Computed values

| Crystal | Space group | Functional | Remark | Result |
|---|---|---|---|---|
| DyMnGe | Pnma | DFT-r2SCAN | - | permittivity at 633 nm (ε1) 4.9; permittivity at 633 nm (ε2) 14 |
| orthorhombic ErFeO3 | - | r2SCAN+U shifted to the HSE06 gap | 4f levels left out | onset of direct absorption at 1 per μm 3.73 eV; calculated onset above band gap 0.07 eV; onset of direct absorption at 10 per μm 3.94 eV; direct absorption at 589 nm 0.00 per μm; efficiency of an ideal solar cell 0.5 μm thick by direct absorption 0.5 % |